AsPN2I4 in Cm | PBE+D3(BJ) | average distance from the I site to its first coordination shell 2.524 Å